DFT results

formula, symmetry, theory, result
PtAu3Pd3Al, C2/c, PBEsol, bulk modulus K 197 GPa
TmIn3, Pm-3m, PBEsol, net magnetization 0.31 μB/atom